DFT results

We ran scalar-relativistic r2SCAN on the isolated neutral Cs–Pb diatomic system (pair potential normalized to the Coulomb repulsion of the bare nuclei, lowest electronic state obtained) (remark: not checked against measurements; lacks spin-orbit coupling, which matters here) and found that its screening function at an interatomic distance of 1.2 Å is 0.00317, its screening function at an interatomic distance of 1.3 Å is 0.00234, its screening function at an interatomic distance of 1.4 Å is 0.00175, its screening function at an interatomic distance of 1.5 Å is 0.00132, its screening function at an interatomic distance of 1.6 Å is 0.000995 and its screening function at an interatomic distance of 1.8 Å is 0.000563.

We ran r2SCAN on Ga_i in amorphous InGaZnO$_4$ (defect charge +3, ensemble average over cells) (remark: not checked against measurements; a learned potential made the glass) and found that its migration barrier over 10 Å from the lowest-energy site is 2.88 eV.

When the gas-phase reaction BF3(SMe2) → BF3 + Me2S is calculated with r2SCAN-D4//PBE0-D3(BJ) (remark: this method missed its lab check), the bond strength as the dissociation enthalpy at T = 298 K is 50.1 kJ mol⁻¹.

We ran r2SCAN+rVV10 on Y-substituted wurtzite Al$_{0.75}$Sc$_{0.25}$N (8.33% cation-site substitution) ((0001) film, ε$_{xx}$ = ε$_{yy}$ = -2%, single SQS cell (Al$_{32}$Sc$_{12}$Y$_4$N$_{48}$)) and found that its cell volume per cation is 23.06 Å3, its c/a is 1.598, its average internal structural parameter u is 0.3854 and its half the trace of the in-plane stress tensor (tensile positive) is -6.4 GPa.

We ran LC-ωPBE-D3(BJ)/SMD//B3LYP-D4 on the H$_3$PO$_4$-assisted Si-O hydrolysis step in aqueous etching of SiO$_2$ (modeled by the SiF$_3$-OSiH$_3$ cluster) (associative attack at 1 molar etchant, with 3 more water molecules included explicitly) (remark: this method missed its lab check) and found that its relative Gibbs energy of the post-reaction complex (25 °C, separated reactants as zero) is 28.3 kJ mol⁻¹.

When an O atom (bonded to 4 Zn; 3.34 Å from the defect) at an O vacancy (charge 0; the missing O was bonded to 2 In and 2 Zn; nearest metals Zn at 1.6 Å, Zn at 1.8 Å, In at 1.9 Å, In at 2.8 Å and Zn at 2.9 Å) in amorphous In-Zn oxide (In:Zn = 1:3) is calculated with r2SCAN (remark: such values missed their lab check; a learned potential made the glass; the sign means little, as η is near 1), the ¹⁷O C_Q is 2.51 MHz and the electric-field-gradient (EFG) asymmetry η is 0.91.

We ran transition-state theory with Eckart tunneling on ωB97M-V//ωB97X-D3(BJ) on the gas-phase silylation WH2Cp2 + SiH4 → WH(SiH3)Cp2 + H2 (remark: not checked against measurements) and found that its log10(k$_∞$/k$_{coll}$) at 100 °C is -34.1, its log10(k$_∞$/k$_{coll}$) at 200 °C is -27.9, its log10(k$_∞$/k$_{coll}$) at 300 °C is -23.9 and its log10(k$_∞$/k$_{coll}$) at 400 °C is -21.0.

When an O atom (bonded to 1 In and 3 Zn; 3.35 Å from the defect) at interstitial H (charge -1; as H on metal; nearest metals In at 1.9 Å, In at 1.9 Å, Zn at 2.9 Å, Ga at 3.1 Å and Zn at 3.7 Å) in amorphous InGaZnO4 (cooled at 270 K/ps) is calculated with r2SCAN (remark: not checked against measurements; a learned potential made the glass; usually not the lowest form at this charge; without the cell's charged background, about 0.2 eV higher per unit of positive charge; with the core hole its sign may differ), the O 1s binding energy shift without final-state effects, relative to the O average in the defect-free film is -0.14 eV and the initial-state oxygen 1s core-electron binding energy minus that of the same atom without the defect is -0.09 eV.

When the reaction Ru(tmm)(CO)2* → Ru(CO)2* + tmm* on Ru/Si-terminated CsCl-type RuSi(110) (tmm: trimethylenemethane) is calculated with RPBE//rev-vdW-DF2 (remark: close to its periodic image, so may depend on the cell's size), the reaction barrier measured from the adsorbed reactant is 1.15 eV.

When the band of the rock of SiH2 bonded to Cl and Si (mixed with the motion of the slab's own bonds; one mode per cell) at the reacting site before the step SiH2Cl* → SiH* + HCl(g) (at two bonded surface atoms (Si-SiH2Cl and Si-H)) on otherwise H-covered Si(110) (1.3 nm² cell) is calculated with PBEsol (remark: not checked against measurements), the surface-normal component of the infrared intensity per cell is 0.0 km/mol.

When the electron-attachment-induced fragmentation of vapor-phase CF$_3$CF$_2$CHF$_2$ into CHF$_2$CFCF$_3$⁻ and neutral F (parent molecule: 1,1,1,2,2,3,3-heptafluoropropane) is calculated with ωB97M-V//ωB97X-D3(BJ) (remark: not checked against measurements), the thermochemical threshold E$_{th}$(0 K) is 2.62 eV.

We ran RPBE//r2SCAN+rVV10 on the reaction H* + H* → H2(g) (recombinative desorption) at neighbouring atoms of two dimers in one row (Si-H and Ge-H) on otherwise clean Si0.75Ge0.25(001)-2×1, strained to the lattice of Si (−1.0%) (2.36 nm² cell) (remark: not checked against measurements; one random arrangement of the alloy) and found that its overall reaction energy, products separated is 0.82 eV, its surface reaction energy excluding product desorption is 0.84 eV and its desorption energy of the gas-phase product is -0.03 eV.

We ran r2SCAN on the recoil ejection of NH from the surface of β-Si3N4(0001) with 6.0 F and 6.0 NH per nm² (whole NH group kicked along the outward surface normal, 2 N–Si bonds to the surface, group's N atom 1.32 Å below the topmost atom, 1.50 nm² cell, 0 K) and found that its mean length of its N-Si bonds to the surface (before the kick) is 1.70 Å, its N-H bond length within the group (before the kick) is 1.02 Å, its initial net Bader charge of the group is -1.51 e, its net Bader charge of the kicked nitrogen atom prior to recoil is -1.98 e and its avg. Bader charge (bonded Si neighbors, pre-kick) is 3.10 e.

We ran rev-vdW-DF2 on Cs adatom on a free-standing 1H-TaS$_2$ monolayer containing a single top-layer S vacancy (remark: not checked against measurements) and found that its ΔE‡ for downward passage through the sheet, relative to the landing site on the upper face is 8.37 eV and its bottom-to-top penetration barrier (E$_b$) from the as-landed adsorbed state is 8.33 eV.

We ran transition-state theory on r2SCAN-D4//PBE0-D3(BJ) on the gas-phase reaction SiH3Cl + NH3 → SiH2Cl(NH2) + H2 (remark: not checked against measurements; the barrier from the reactants' complex may be much higher) and found that its log10 of the pseudo-first-order rate coefficient (s⁻¹) at 200 °C under 100 Pa of the co-reactant is -10.6, its log10 of the pseudo-first-order rate coefficient (s⁻¹) at 300 °C under 100 Pa of the co-reactant is -8.2 and its log10 of the pseudo-first-order rate coefficient (s⁻¹) at 400 °C under 100 Pa of the co-reactant is -6.5.

We ran r2SCAN on aluminum in place of an titanium atom in amorphous Ti$_{42}$C$_{17}$N$_{41}$ (sample mean, one value per site) (remark: not checked against measurements; a learned potential made the glass) and found that its substitutional energy with respect to bulk aluminum and bulk titanium is 1.64 eV.

We ran LDA on r2SCAN+rVV10 geometries on W dopant on the Hf site at the 180° (010) domain wall in orthorhombic Pca2_1 HfO$_2$ (defect at (0, 0, 0) of the nonpolar prototype cell, charge state +2, one per 53 Å² of a Pbca-type wall that reverses the tetragonal pattern, keeps polar-layer registry and moves with O crossing the cation plane) (remark: not checked against measurements) and found that its domain-wall motion barrier without the defect, for the same wall area is 0.840 eV.

When the gas-phase reaction NiCl2(OMe2) → NiCl2 + Me2O is calculated with ωB97M(2)//PBE0-D3(BJ) (remark: this method missed its lab check), the bond strength as the dissociation enthalpy at T = 298 K is 85.6 kJ mol⁻¹.

When CdTe in #216 (under uniaxial tension along [100], all other stress components relaxed) is calculated with HSE06 on r2SCAN geometries (remark: past the first instability in r2SCAN; on a coarse k-mesh that may miss the band edges), the bandgap at the r2SCAN peak stress is 0.00 eV.

We ran ωB97M-V//ωB97X-D3(BJ) on the gas-phase dissociation HfCl2(NEt2)⁺ (rearranged) → HfCl(NEt2)⁺ (rearranged) + Cl (remark: not checked against measurements) and found that its dissociation energy at 0 K is 5.01 eV.

When cerium replacing aluminum (Ce$_\text{Al}$) in wurtzite AlN (defects of charge +1 at 1 × 10²⁰ cm⁻³, no scattering by free electrons or holes) is calculated with PBEsol (partly with r2SCAN force constants) + T-matrix and Boltzmann transport (remark: the same calculation in r2SCAN missed its lab check on dopants that give free carriers; the defect's scattering is probably a little low), the κ$_L$ (⊥ c, 300 K) is 98.6 W/m-K and the κ$_L$ ∥ c at room temperature is 104 W/m-K.

We ran a collision-limit estimate on CCSD(T)//PBE0-D3(BJ) on the gas-phase reaction CoF3 → CoF2 + F (remark: not checked against measurements; a large T1 diagnostic; the program warned about an electronic state) and found that its log10 of the upper limit to the high-pressure-limit rate constant (s⁻¹) at 200 °C is -18.9, its log10 of the upper limit to the high-pressure-limit rate constant (s⁻¹) at 300 °C is -12.8 and its log10 of the upper limit to the high-pressure-limit rate constant (s⁻¹) at 400 °C is -8.5.

When acetylacetone (Hacac) adsorbed on the Mo(110) surface (Hacac: acetylacetone (enol)) is calculated with detailed balance with unit sticking on rev-vdW-DF2 (remark: this method missed its lab check on binding energies), the log₁₀ of the desorption rate coefficient in s⁻¹ at 200 °C is -7.6, the log₁₀ of the desorption rate coefficient in s⁻¹ at 300 °C is -2.8 and the log₁₀ of the desorption rate coefficient in s⁻¹ at 400 °C is 0.5.

We ran r2SCAN on an O atom (neighbours Ga at 1.86 Å (which has 4 O), Ga at 1.88 Å (3 O), Zn at 1.96 Å (4 O); 3.07 Å from the defect) at an O vacancy (charge +1; the missing O was bonded to 2 Ga and 1 Zn; nearest metals Ga at 1.8 Å, Zn at 2.5 Å, Ga at 2.7 Å, Zn at 3.6 Å and Ga at 3.7 Å) in amorphous Ga-Zn-O with Ga:Zn = 1:1 (remark: not checked against measurements; a learned potential made the glass; this form is never the stable one in HSE06) and found that its ¹⁷O Fermi contact term is -70.0 MHz, its smallest-magnitude principal value of the ¹⁷O hyperfine tensor is -58.7 MHz, its principal ¹⁷O HFCC (middle in magnitude) is -59.1 MHz and its principal ¹⁷O hyperfine coupling constant of largest magnitude is -92.1 MHz.